First-principles data

1. Sr4GeSe5 in I4: vdW-DF2 ΔEf -1.8 eV atom⁻¹
2. Sc4PdNi2Cu in R-3m, +3% shear strain between [0001] and [1-100]: PET-OMAD-S (machine-learned potential) min. optical phonon freq. at Γ (imag. as negative) 77.54 1/cm
3. Cu2MgGeTe4 in I-42m: DFT-PBEsol ΔEf -0.2 eV atom⁻¹
4. Mg2ScNbO6 in Fm-3m: DD-r2SCANH calculated lowest direct bandgap 3.197 eV